Task: estimate the r2SCAN+DMFT on the frontier bands at 600 K, paramagnetic result for orthorhombic GdVO$_{3}$.
Answer: frontier-band DMFT gap in the paramagnetic phase 1.81 eV and long-lived local moment from DMFT on the frontier bands 2 Bohr magnetons

Task: estimate the r2SCAN+DMFT on the frontier bands at 600 K, paramagnetic result for BaV$_{3}$O$_{8}$ (No. 11).
Answer: frontier-band DMFT gap in the paramagnetic phase 2.09 eV and long-lived local moment from DMFT on the frontier bands 1 Bohr magnetons